{"formula": "V₂N", "sg": "P3̄1m", "case": "vacancy-mediated Ge diffusion, on V's site, paired with a vacancy of V, rich limits set by the pure elements or spontaneous vacancies, ignoring other compounds", "xc": "PBEsol on r2SCAN geometries", "remark": "the same calculation in r2SCAN missed its lab check; diffusion in real samples may be far faster", "V-rich activation energy for diffusion via equilibrium vacancies [eV]": 5.37, "N-rich activation energy for diffusion via equilibrium vacancies [eV]": 3.68}
{"formula": "subsurface O interstitial at the Si-terminated PtSi(011) surface", "case": "axes b < a < c, the most weakly bound atom of an adsorbed layer of 5.1 O atoms/nm² (4 per cell), with the others left on the surface, most stable site 2.37 to 4.73 Å deep", "xc": "BEEF-vdW on rescaled rev-vdW-DF2 geometries", "remark": "the same calculation in rev-vdW-DF2 missed its lab check on pure metals; the layer reconstructs the surface, and other reconstructions may be lower; a host atom moved far off its site", "energy relative to adsorbed O [eV]": 2.93}
{"formula": "rearranged form of bare C54-TiSi2(001), after adsorbing 0.6 I per nm²", "case": "reaction 1/2 I2(g) → I(surface), 1.57 nm² cell", "xc": "r2SCAN+rVV10", "remark": "not checked against measurements", "mean energy of reaction for building up this coverage from zero [eV]": -2.09}
{"formula": "electron-impact appearance of THF⁺ from gaseous Pt(CO)₂(thf), with neutral Pt(CO)₂ and 2 e⁻ as co-products", "case": "thf: tetrahydrofuran", "xc": "PBE0-D3(BJ)//ωB97X-D3(BJ)", "remark": "not checked against measurements", "thermodynamic threshold energy at 0 K [eV]": 9.36}
{"formula": "O-covered Ru(101̄0) (1.1 O atoms per nm² on the terrace)", "case": "etch step *RuO2 + *O → RuO3(g) (the Ru is an adatom, and takes O from the terrace), 0.92 nm² cell", "xc": "transition-state theory on RPBE//r2SCAN+rVV10", "remark": "not checked against measurements; a higher saddle may lie on the way; its electronic state is in doubt; r2SCAN+rVV10's magnetism here may be an artefact; the products lie above the transition state; the saddle may be that of another motion", "log10 of the rate constant of the barrier-crossing step at 25 °C, with k in s⁻¹": 3.1, "log10 of the rate constant of the barrier-crossing step at 250 °C, with k in s⁻¹": 7.3, "log10 of the rate constant of the barrier-crossing step at 600 °C, with k in s⁻¹": 9.5}
{"formula": "rutile TiO2", "sg": "P42/mnm", "case": "Pd on Ti's site, net spin 1 μB at charge -1 and 2 μB at charge -2", "xc": "HISS", "remark": "depends on the cell's size; the host also self-traps holes; such values missed their lab check", "vertical luminescence energy for valence-band hole capture, initial defect charge -2 [eV]": 1.10, "vertical photoionization energy for hole emission from charge state -1 [eV]": 3.79}
{"formula": "Al(iPr-amd)(CH3)2 adsorbed on Al-terminated NiAl(100)", "case": "iPr-amd: N,N'-diisopropylacetamidinate", "xc": "r2SCAN+rVV10//rev-vdW-DF2", "remark": "the same calculation in rev-vdW-DF2 missed its lab check on binding energies; some starts fell apart, so it may be short-lived", "harmonic-oscillator adsorption free energy at 10 Pa, 200 °C [eV]": -0.80, "harmonic-oscillator adsorption free energy at 10 Pa, 300 °C [eV]": -0.43, "harmonic-oscillator adsorption free energy at 10 Pa, 400 °C [eV]": -0.07}
{"formula": "saddle point for the gas-phase W(CH₃)₃F₃ + Al(CH₃)₃ → W(CH₃)₄F₂ + Al(CH₃)₂F ligand-exchange reaction", "case": "singlet path, step 2 of 2", "xc": "ωB97X-D3(BJ)", "distance between the Al and F atoms that become bonded in the reaction [Å]": 1.72, "Mayer bond order of the new Al–F bond made by the reaction": 0.82}
{"formula": "α-Al₂O₃", "sg": "R3̄c", "case": "Si-C pair (Si_Al–C_Al), charge +1, spin 1/2, about C3 symmetry, nucleus: Al with 6 O at 1.84 to 1.97 Å, 2.84 Å from the atom with the most spin, mean of 3 alike", "xc": "PBEsol on HSE06 geometries", "quadrupole coupling constant C_Q(²⁷Al) [MHz]": 5.67, "N↑ − N↓ in the atom's Voronoi cell [electrons]": 0.002}
{"formula": "bimolecular gas-phase exchange InHCl₂ + SiH₄ → InH₂Cl + SiH₃Cl", "xc": "r2SCAN-D4//ωB97X-D3(BJ)", "remark": "not checked against measurements", "enthalpy of reaction at 298 K [kJ/mol]": 21.8}
{"formula": "Ta3N5", "sg": "Cmcm", "case": "interstitial K, with the pure elements as reservoirs", "xc": "HSE", "remark": "a lower state may be missing; not checked against measurements", "defect formation enthalpy with the Fermi energy at midgap [eV]": 0.34, "thermodynamically stable charge state at E_F = E_VBM + E_g/2 [e]": 1, "formation energy in the +1 charge state with the Fermi level at the valence band maximum [eV]": -0.79}
{"formula": "InAs", "sg": "F4̄3m", "case": "in biaxial tension in (100), equal strains in the plane, free along its normal", "xc": "r²SCAN", "strain energy at 0.8% biaxial strain [meV per atom]": 0.9, "strain energy at 2% biaxial strain [meV per atom]": 5.3, "strain energy at 4% biaxial strain [meV per atom]": 20.4, "strain energy at 6% biaxial strain [meV per atom]": 43.8, "strain energy at 8% biaxial strain [meV per atom]": 74.2, "strain energy at 10% biaxial strain [meV per atom]": 110.8}
{"formula": "Si(100)-(2×1), with one Br on each dimer atom", "case": "1.18 nm² cell", "xc": "r2SCAN+rVV10", "E_v of the slab's upper half relative to E_vac [eV]": -5.92, "LUMO level of the upper half of the slab relative to vacuum [eV]": -4.67}
{"formula": "NiSi", "sg": "Pnma", "case": "randomly distributed substitutional V on Ni sites, 12.0 per 100 lattice sites, or 24% of the Ni sites, begun with parallel moments", "xc": "r2SCAN on PBEsol geometries", "remark": "a cell changed shape, which a film might not allow; this functional tends to overestimate metals' moments", "DOS at E_F [states/(eV atom)]": 0.38}
{"formula": "zinc-blende GaAs", "sg": "F-43m", "case": "As on Ga's site next to C on As's site, in its lowest form at each charge", "xc": "DD-r2SCAN", "(+/0) thermodynamic transition level above the valence band edge [eV]": 0.65, "pressure coefficient of ε(+1/0) − E_V [meV/GPa]": 22, "d(E_C − E_T)/dp, +1/0 level [meV/GPa]": 92}
{"formula": "SiCl2OC(CH3)(CHC(CH3)(O)) adsorbed on Sc/Si-terminated ScSi(010) (axes c < a < b)", "xc": "rev-vdW-DF2", "remark": "this method missed its lab check", "formation energy relative to CH₄(g), H₂O(g), SiH₄(g), HCl(g) and H₂(g) [eV]": -0.69}
{"formula": "α-cristobalite SiO2(101) with 4.9 single silanols per nm²", "case": "band of the O-H stretch of hydrogen-bonded OH bonded to Si (one mode per cell) at the reacting site after the step B-O-H* + Hf(NMe2)4 → B-O-Hf(NMe2)3* + HNMe2 (earlier: BCl3 binds at O-H and loses Cl as HCl, then H2O replaces the grafted group's Cl with OH, releasing HCl (twice)), 1.6 nm² cell", "xc": "rev-vdW-DF2", "remark": "not checked against measurements; the product may have lower forms", "per-cell infrared absorption intensity for light polarized normal to the surface [km/mol]": 150}
{"formula": "amorphous oxide of Ga and Zn in the atomic ratio 5:1", "case": "O atom (neighbours Ga at 1.80 Å (which has 4 O), Ga at 1.82 Å (5 O), Zn at 2.09 Å (5 O); 3.04 Å from the defect) at an O vacancy (charge +2; the missing O was bonded to 3 Ga; nearest metals Ga at 2.6 Å, Ga at 2.7 Å, Ga at 2.8 Å, Ga at 3.0 Å and Ga at 3.4 Å), 1 eV broadening, energy scale calibrated to ZnO's measured peak", "xc": "r2SCAN with half a core hole", "remark": "not checked against measurements; a learned potential made the glass", "X-ray absorption cross-section σ at O K-edge peak 1 of 2 [Mb]": 1.02, "oxygen K-edge photoabsorption cross section at peak 2 of 2 [Mb]": 0.98}
{"formula": "gaseous SbH3", "case": "name: antimony trihydride", "xc": "G0W0@ωB97X-D3(BJ)//ωB97X-D3(BJ)", "remark": "not checked against measurements", "binding energy of occupied level 2, counted from the highest, with levels of like energy grouped [eV]": 12.4, "binding energy of occupied level 3, counted from the highest, with levels of like energy grouped [eV]": 18.7}
{"formula": "bare (001)-oriented monoclinic HfO₂, reconstructed", "case": "recoil ejection of Hf from the surface, kick along the outward normal to the Hf atom, which has 5 Hf-O bonds to the surface and lies 0.92 Å below the highest atom, 1.06 nm² cell at 0 K, one trajectory after a recoil of 15.09 eV, the departing fragment being the kicked atoms with any ligands that hung on them, less any that have broken away", "xc": "r2SCAN molecular dynamics", "remark": "may be off, as the trajectory didn't conserve energy well", "sphere-integrated spin magnetization of the escaping fragment at 136.87 fs [μ_B]": 0.00, "sphere-integrated spin magnetization of the escaping fragment at 174.1 fs [μ_B]": 0.00, "sphere-integrated spin magnetization of the escaping fragment at 217.67 fs [μ_B]": 0.00}
{"formula": "reaction Pt(CH3)3(Cp)* + H* → Pt(CH3)2(Cp)* + CH4* on Pt(111)", "xc": "RPBE//rev-vdW-DF2", "remark": "this method puts whole depositions too far uphill; an adsorbate's ring lies on the surface, and has nearly left its metal", "energy of reaction with all species adsorbed separately [eV]": -1.64}
{"formula": "WC", "sg": "P-6m2", "case": "free-standing 1.28 nm thick (0001) film, 9 atomic layers, both faces W-terminated, with 6.8 F atoms/nm² adsorbed in an ordered layer on the top face", "xc": "r²SCAN", "geometry-optimised interlayer separation (layers 1 and 2 from the top) [Å]": 1.338, "geometry-optimised interlayer separation (layers 2 and 3 from the top) [Å]": 1.462, "geometry-optimised interlayer separation (layers 3 and 4 from the top) [Å]": 1.398}
{"formula": "an extra Cl atom in amorphous W64B20N16", "case": "mean over cells", "xc": "r2SCAN on a learned potential's geometries", "remark": "a learned potential made the glass; too high, as those sites weren't relaxed in DFT", "median of the other sites' energies referenced to the most stable site [eV]": 4.24}
{"formula": "NbC", "sg": "Fm-3m", "case": "Ag migration by the vacancy mechanism, on C's site, paired with a vacancy of C", "xc": "optB86b-vdW on r2SCAN geometries", "remark": "not checked against measurements", "solute–vacancy binding energy (positive = attractive) [eV]": 0.01}
{"formula": "4H-SiC", "case": "Cl-Be pair (Cl_C–Be_Si), 4H polytype, charge +1, on the C site with 4 Si at 1.89 Å and the Si site with 4 C at 1.89 to 1.90 Å, atom: Be with 3 C at 1.80 to 1.81 Å and 1 Cl at 2.25 Å, part of the defect", "xc": "PBEsol ΔSCF on r2SCAN geometries", "remark": "such values missed their lab check, which had only other elements", "Be 1s BE shift referenced to the beryllium-on-silicon defect with charge -2 [eV]": 1.78}
{"formula": "amorphous In-Zn oxide (In:Zn = 5:1)", "case": "Zn atom (neighbours O at 1.87, 1.92, 1.96 and 2.21 Å; nearest metal Zn at 2.60 Å; 2.49 Å from the defect) at an O vacancy (charge +2; the missing O was bonded to 1 In and 2 Zn; nearest metals In at 2.2 Å, Zn at 2.3 Å, Zn at 2.5 Å, In at 3.2 Å and In at 3.7 Å)", "xc": "LAK ΔSCF on r2SCAN geometries", "remark": "not checked against measurements; a learned potential made the glass; without the cell's charged background, about 0.2 eV higher per unit of positive charge", "zinc 2p core-level binding energy minus its mean value in the film without defects [eV]": 0.42}
{"formula": "β-Si₃N₄(0001) (NH₂: 6.0 nm⁻², NH: 6.0 nm⁻²)", "case": "band of the twist of CH2 bonded to C and Si (mixed with the rock of CH3 bonded to C; one mode per cell) at the reacting site after the step N-H* + Si(nPr)(OMe)3 → N-Si(nPr)(OMe)2* + MeOH, 1.5 nm² cell", "xc": "r2SCAN+rVV10", "remark": "such values missed their lab check in r2SCAN+rVV10; the product may have lower forms", "ω_harm [cm^-1]": 1011}
{"formula": "Ge", "sg": "Fd-3m", "case": "interstitial O at the Lomer edge dislocation, Burgers vector 1/2⟨110⟩, line along ⟨110⟩, glide plane (001), core structure: 5/7 ring, one defect per 16.1 Å of line", "xc": "HSE06 on r2SCAN geometries", "remark": "the same calculation in r2SCAN missed its lab check in Si; an electronic state is unsure; the crystal between the cell's cores is strongly sheared", "binding energy to the dislocation (positive = attractive) at a Fermi level 0.05 eV above the VBM [eV]": 1.31, "binding energy to the dislocation (positive = attractive) at a Fermi level 0.14 eV above the VBM [eV]": 1.31}
{"formula": "CH₃OH* → CH₃* + OH* on Mo(110) precovered with 10.7 O atoms/nm²", "case": "1.12 nm² cell", "xc": "optB88-vdW//rev-vdW-DF2", "remark": "not checked against measurements; the layer has a lower arrangement that the search missed", "energy of reaction with all species adsorbed separately [eV]": -1.26}
{"formula": "wurtzite GaN", "sg": "P63mc", "case": "Li on Ga's site next to Mg on Ga's site, in its lowest form at each charge", "xc": "HSE", "remark": "the pair may not be bound; not checked against measurements", "defect relaxation volume in charge state -2 at E_F = E_VBM [Å3]": 5.6, "Ω_rel for q = -2 with E_F at the conduction-band minimum [Å3]": -6.6, "dE_f/dε_∥ ((001) biaxial strain, tension positive, charge state -2, E_F = E_VBM) [meV/%]": -121, "dE_f/dε for uniaxial stress ∥ [100] (ε > 0 in tension, q = -2, E_F = E_VBM, min. over orientations) [meV/%]": -42, "formation energy change per unit tensile strain under [100] uniaxial stress, highest value over orientations, q = -2, E_F at the valence band maximum [meV/%]": -39}
{"formula": "(100)-oriented Si₀.₅Ge₀.₅ with a 2×1 surface whose dimer atoms each carry one F", "case": "etch step (*Si)SiF3 + *Ge-F → *Si-*Ge + SiF4(g), where the two that stay were already bonded before the step (SiF4 leaving, with a neighbour's F; once the site has reacted with 2 F2), at the Si that starts bonded to F at 1.56, F at 1.58, F at 1.60 and Si at 2.33 Å, whose 2.33 Å bond breaks, 1.22 nm² cell", "xc": "rev-vdW-DF2//r2SCAN+rVV10", "remark": "not checked against measurements; may include the relief of strain in an etched pit; one random arrangement of the alloy", "reaction energy to the pre-desorption adsorbed state [eV]": -0.04}
{"formula": "wurtzite AlN", "sg": "P6₃mc", "case": "Mg-Be pair (Mg_Al–Be_Al), in its lowest form at each charge", "xc": "HSE", "remark": "not checked against measurements", "minimum principal component of the elastic dipole tensor for q = 0 (positive = expansive) [eV]": 2.3, "intermediate eigenvalue of the elastic dipole tensor in charge state 0 (positive for lattice expansion) [eV]": 5.3, "highest principal component of the elastic dipole tensor, P_max (charge state 0, positive for expansion of the host) [eV]": 7.2}